Calculated properties

monoclinic NaAsS2 [P21/c, No. 14] | HSE06, with r2SCAN's spin-orbit correction | calculated energy gap of the photodiode's absorbing layer 2.06 eV
orthorhombic Li2GeO3 [Cmc21, No. 36] | HSE06, with r2SCAN's spin-orbit correction | calculated energy gap of the photodiode's absorbing layer 5.67 eV
In5As3Se3 [Pmm2] | HSE06, with r2SCAN's spin-orbit correction | calculated energy gap of the photodiode's absorbing layer 0.87 eV
orthorhombic SnCd2O4 [Pbam, No. 55] | HSE06, with r2SCAN's spin-orbit correction | calculated energy gap of the photodiode's absorbing layer 2.05 eV